triclinic C$_{32}$H$_{22}$CuN$_8$O$_4$S$_4$ (P1), under an applied pressure of 2 GPa
functional: AK13
net magnetization: 0.01 μB/atom

orthorhombic IrF$_4$ (iridium tetrafluoride) (Fdd2), under an applied pressure of 2.5 GPa
functional: PBEsol
remark: doubtful: differences from other cells or methods may come from unequal k-meshes, smearings or other settings
largest local magnetic moment (spin contribution): 0.439 μB

Sc4Au3Cu (P4/mmm)
functional: r²SCAN
V/N: 18.8 Å³ per atom

monoclinic Cr$_2$Cu$_2$SbS$_6$ (C2/m), 120° spin spiral
functional: WC
density of electronic states g(E) within roughly 0.4 eV on either side of the Fermi level: 0.213 states/eV per atom
largest local magnetic moment (spin contribution): 2.754 μB
magnetic energy difference ΔE vs. the FM-start calculation: 142.3 meV per Cr atom